[RPBE] V_O near the SiO2/4H-SiC interface, polar (0001) and (000-1) faces, 5.6 Å into the amorphous SiO2 from interface 2, the C face, (000-1), of 4H-SiC against SiO2, total charge 0, reaction: Si-Si + H2 → Si-H + H-Si (remark: one path at one site in one model; not checked against measurements): EIS − E(site⁰) − E(H2, gas) = 0.20 eV, transition-state energy, ETS, with the bare neutral site and H2 in the gas phase as the energy zero = 2.85 eV, energy of the final state with respect to the neutral site plus free H2 = 0.20 eV
[r2SCAN meta-GGA] vacant O site near the boundary between Al2SiO5 and GaN(0001), 1.1 Å into the amorphous Al2SiO5 from interface 2, the N face, (000-1), of GaN against Al2SiO5, total charge 0, reaction: among the atoms of the O vacancy + H2, a step that breaks Al-Si and H-H and forms Al-H, Al-H, Al-H, O-Si and Si-H (remark: one path at one site in one model; not checked against measurements): EIS − E(site⁰) − E(H2, gas) = 0.16 eV, energy of the final state with respect to the neutral site plus free H2 = -0.04 eV
[r²SCAN+rVV10] missing O atom near the interface of Al-doped HfO2/SiO2 on an Si(001) substrate, 2.3 Å into the amorphous SiO2 from interface 2, the first interface of SiO2 with HfO2, total charge 0, reaction: Si-Si + H2 → Si-H + H-Si (remark: one path at one site in one model; not checked against measurements): EIS − E(site⁰) − E(H2, gas) = -0.01 eV, transition-state energy, ETS, with the bare neutral site and H2 in the gas phase as the energy zero = 1.80 eV, energy of the final state with respect to the neutral site plus free H2 = -0.93 eV
[r2SCAN meta-GGA] a regular Si-O bond near the interface of amorphous SiO2 on β-Ga2O3(-201), 1.7 Å into the amorphous SiO2 from interface 1, total charge 0, reaction: Si-O + H2 → Si-H + H-O (remark: one path at one site in one model; the bonds that change differ from those named; an end point may not be fully relaxed; the reactants have a lower arrangement; not checked against measurements): EIS − E(site⁰) − E(H2, gas) = 0.64 eV
[RPBE] O vacancy in the interfacial region of orthorhombic Hf0.5Zr0.5O2(100) on amorphous SiO2, 0.3 Å into the orthorhombic Hf0.5Zr0.5O2 from interface 2, total charge 0, reaction: the O vacancy + H2 → 2 H on its cations (remark: one path at one site in one model; may include a change elsewhere in the stack; not checked against measurements): EIS − E(site⁰) − E(H2, gas) = 0.17 eV, transition-state energy, ETS, with the bare neutral site and H2 in the gas phase as the energy zero = 1.66 eV, energy of the final state with respect to the neutral site plus free H2 = 0.47 eV
[r²SCAN+rVV10] an O vacancy near the interface of amorphous HfO2 on amorphous SiO2 (model 2), 2.6 Å into the amorphous HfO2 from interface 1, total charge 0, reaction: the O vacancy + H2 → 2 H on its cations (remark: one path at one site in one model; not checked against measurements): EIS − E(site⁰) − E(H2, gas) = 0.49 eV, transition-state energy, ETS, with the bare neutral site and H2 in the gas phase as the energy zero = 1.12 eV
[RPBE] O vacancy near the interface between amorphous Al2O3 and monolayer WSe2, Al2O3 on top, 1.7 Å into the amorphous Al2O3 from interface 1, total charge 0, reaction: the O vacancy + H2 → 2 H on its cations (remark: one path at one site in one model; may include a change elsewhere in the stack; not checked against measurements): EIS − E(site⁰) − E(H2, gas) = 0.81 eV, transition-state energy, ETS, with the bare neutral site and H2 in the gas phase as the energy zero = 1.68 eV, energy of the final state with respect to the neutral site plus free H2 = -0.04 eV
[RPBE] O vacancy in the interfacial region of orthorhombic Hf0.5Zr0.5O2(100) on amorphous Al2O3, 2.1 Å into the orthorhombic Hf0.5Zr0.5O2 from interface 1, total charge 0, reaction: among the atoms of the O vacancy + H2, a step that breaks Zr-H, Hf-H and Al-O and forms Zr-H, Hf-O and O-H (remark: one path at one site in one model; not checked against measurements): EIS − E(site⁰) − E(H2, gas) = -0.29 eV
[HISS] an O vacancy near the interface of amorphous Y2O3 on amorphous SiO2, 1.3 Å into the amorphous Y2O3 from interface 1, total charge 0, reaction: among the atoms of the O vacancy + H2, a step that breaks Y-O, Y-H, Y-O and Y-H and forms Y-H, Y-O, Y-H and Y-H (remark: one path at one site in one model; an end point may not be fully relaxed; not checked against measurements): EIS − E(site⁰) − E(H2, gas) = -2.14 eV
[HSE06 hybrid DFT] oxygen vacancy near the a-La2O3/a-SiO2 interface, 2.4 Å into the amorphous La2O3 from interface 1, total charge 0, reaction: the O vacancy + H2 → 2 H on its cations (remark: one path at one site in one model; the start was held apart, and is no minimum; a lower spin state wasn't relaxed; not checked against measurements): EIS − E(site⁰) − E(H2, gas) = 0.26 eV